formula; symmetry; system; functional; remark; result; measured
GaInN2; P-3m1, trigonal; -; DFT-PBEsol; -; volume 11.0 Å³ per atom; -
PtCo7; Fmm2, orthorhombic; in the unit cell of Ru7Pt; DFT-PBEsol; -; magnetization M 1.61 Bohr magnetons per atom; -
MgLi3; Fm-3m, cubic; -; DFT-PBEsol; -; "D_calc 0.939 g/cc; average distance from each atom to its closest neighbor 2.959 Å; lattice constant a 6.835 Å; mean bond length between the Mg site and its 8 nearest neighbours 2.959 Å"; -
BiBa3O; Pm-3m, cubic; -; hybrid DFT (HSE06); -; calculated band gap E_g 0.00 eV; -
Zn4CuIr3; Fmmm, orthorhombic; -; SCAN+rVV10; -; DOS near E_F (about ±0.4 eV) 0.428 states/eV per atom; -
bismuth-I; -; +1.5% axial strain along [11-20] at fixed cross-section; DFT (r2SCAN); doubtful: the k-mesh, or the interpolation on it, may be too coarse; DOS near E_F (about ±0.2 eV) 0.075 states/eV per atom; -
Ga2Ni4YLa; P-6m2, hexagonal; +2.4% (0001) biaxial strain; DFT-PBEsol; -; volume 17.2 Å³ per atom; -
gray As; R-3m; +1.5% uniaxial strain along [11-20]; r²SCAN+D3(BJ); doubtful; c-axis lattice parameter 10.55 Å; unstrained As (α-As (hR2-As type), R-3m): a = 3.762, c = 10.542 Å (298 K)
Cd2FeHgTe4; Pmm2; -; DFT-PBEsol; -; maximum local spin moment 3.066 Bohr magnetons; -
SnCd5Ca5Li; Imm2, orthorhombic; -; hybrid DFT (HSE06); -; DOS near E_F (about ±0.4 eV) 0.445 states/eV per atom; -
Ni3Pd2PtMn4; P4mm, tetragonal; -; DFT (r2SCAN); without LO-TO splitting; maximum zone-center phonon frequency (no LO-TO splitting) 265 1/cm; -
Al2Ga5P3Sb4; R3m, rhombohedral; +3% (0001) biaxial strain; MACE-MPA-0 (machine-learned potential); -; volume 26.8 Å³ per atom; -
TaW2TiSi4; Pmm2, orthorhombic; -; PET-OMAD-S (machine-learned potential); without LO-TO splitting; maximum zone-center phonon frequency (no LO-TO splitting) 430 1/cm; -
YNbGe; I4/mmm; -; DFT (r2SCAN); -; "D_calc 6.670 g/cc; average distance from each atom to its closest neighbor 2.857 Å; lattice constant a 4.012 Å; c-axis lattice parameter 15.74 Å; mean bond length between the Nb site and its 8 nearest neighbours 2.826 Å"; -
CuCd2AlTe4; I-42m; -; PET-MAD-S 1.6 (machine-learned potential); without LO-TO splitting; maximum zone-center phonon frequency (no LO-TO splitting) 293 1/cm; -
Sn2Cd2S3Se; R-3m, rhombohedral; in the unit cell of Pb2Sn2S3Se; DFT (r2SCAN); -; "average distance from each atom to its closest neighbor 2.949 Å; mean bond length between the Cd site and its 6 nearest neighbours 2.895 Å"; -